DFT results

crystal & system & functional & remark & direct multiphonon electron capture cross-section at 300 K, charge state -1 [cm²] & direct multiphonon electron capture cross-section at 150 K, charge state -1 [cm²] & direct multiphonon electron capture cross-section at 450 K, charge state -1 [cm²] & direct multiphonon electron capture coefficient at 300 K for the defect in charge state -1 [cm³/s] & activation energy of the electron capture cross-section near 300 K, charge state -1 [eV] \\
\hline
monoclinic hafnium oxide & missing oxygen atom paired with niobium replacing hafnium, O site, CN = 4 (Hf), d_avg = 2.20 Å, M = 2 μB (q = -1), 1 μB (q = -2) & HSE06 + one-dimensional multiphonon theory & such values missed their lab check badly, and real capture can be far faster & 7.6e-18 & 1.1e-18 & 2e-17 & 7.1e-11 & 0.07 \\